* FeK2RbF5 (space group No. 127): PBE+U formation energy per atom -2.80 eV per atom
* GaIn2BN4 (space group P3m1): PET-OMat-S (machine-learned potential) formation energy per atom 0.04 eV per atom
* GaInAsSb (space group No. 25): PET-OMAD-S (machine-learned potential) formation energy per atom -0.14 eV per atom
* Al4ScInN6 (space group No. 8): PBE (remark: doubtful: it includes the strain energy of another functional's geometry) formation energy per atom -1.16 eV per atom
* TiVCN (space group No. 123): PBEsol (remark: doubtful: it includes the strain energy of another functional's geometry) formation energy per atom -1.12 eV per atom
* InSc6N7 (space group No. 12): PBEsol formation energy per atom -1.73 eV per atom
* Zn5PbS6 (space group No. 156): PBEsol formation energy per atom -0.71 eV per atom
* CdZnC2O6 (space group No. 148): r²SCAN formation energy per atom -1.56 eV per atom
* VInPb2O6 (space group No. 25): rev-vdW-DF2 formation energy per atom -1.84 eV per atom
* CO2 (space group No. 180): LDA formation energy per atom -0.97 eV per atom
* CuPt-type In0.5Ga0.5As: PBE formation energy per atom -0.28 eV per atom
* Al2Ga3InP6 (space group No. 8): r²SCAN formation energy per atom -0.55 eV per atom
* NbZr2Hf2N5 (space group No. 166): PBE (remark: doubtful: it includes the strain energy of another functional's geometry) formation energy per atom -1.61 eV per atom
* Al2TiCo (space group No. 123): PET-OMat-S (machine-learned potential) formation energy per atom -0.50 eV per atom
* CoK2P2O7 (space group No. 113): PBE+U formation energy per atom -2.53 eV per atom
* TaVO4 (space group No. 115): rev-vdW-DF2 formation energy per atom -2.66 eV per atom
* Nb3HfC2N2 (space group No. 187): MACE-MPA-0 (machine-learned potential) formation energy per atom -0.91 eV per atom
* antiperovskite Sc3BIn (space group Pm-3m): MACE-MPA-0 (machine-learned potential) formation energy per atom -0.42 eV per atom
* Pb2SbAsTe5 (space group No. 156): LAK (remark: doubtful: it includes the strain energy of another functional's geometry) formation energy per atom -0.13 eV per atom
* Ag5MgP (space group No. 123): PET-OMat-S (machine-learned potential) formation energy per atom -0.01 eV per atom
* Ga3PAs2 (space group Cm): PET-OMat-S (machine-learned potential) formation energy per atom -0.35 eV per atom
* AlGa2N3 (space group No. 8): PET-OMat-S (machine-learned potential) formation energy per atom -0.82 eV per atom
* Mg2Hg2S3Se (space group No. 156): PET-OMAD-S (machine-learned potential) formation energy per atom -0.78 eV per atom
* NbTiO4 (space group No. 119): PBE formation energy per atom -2.73 eV per atom